Computed values

## Nb<sub>3</sub>Ge<sub>2</sub> (P4/mbm)
r2SCAN-L results
theoretical band gap: 0.00 eV

## B<sub>3</sub>Sb<sub>2</sub>As (P3m1)
HSE12 results
theoretical band gap: 1.50 eV

## Zr3Ti3Ga2 (P-6m2), on the lattice of Zr3Ti3Sn2
PBEsol results
theoretical band gap: 0.00 eV

## Ba<sub>3</sub>Sc<sub>2</sub>Bi<sub>4</sub> (C2/m)
TASK results
theoretical band gap: 1.04 eV

## LiCd<sub>2</sub>GaSe<sub>4</sub> (I-42m)
PBE0 results
theoretical band gap: 2.93 eV

## HfNb<sub>3</sub>CN<sub>2</sub> (Imm2)
PBEsol results
theoretical band gap: 0.00 eV

## Ca<sub>2</sub>Ti<sub>2</sub>O<sub>5</sub> (P4/mmm), cell parameters taken from Sr<sub>2</sub>Ti<sub>2</sub>O<sub>5</sub>
HSE06 results
theoretical band gap: 0.00 eV

## VMoS<sub>4</sub> (C2/m)
HSEsol results
theoretical band gap: 0.00 eV

## RbTeO<sub>4</sub>F (P-1)
r²SCAN results
theoretical band gap: 3.04 eV

## TaCoPd<sub>6</sub> (P-6m2)
PBEsol+DMFT results
theoretical band gap: 0.00 eV

## LaNi<sub>2</sub>C<sub>4</sub> (I4<sub>1</sub>/amd), cell parameters taken from LaNi<sub>2</sub>O<sub>4</sub>
PBEsol results
theoretical band gap: 0.00 eV

## InAl<sub>3</sub>AsSb<sub>3</sub> (Pmm2)
r2SCANh results
theoretical band gap: 1.41 eV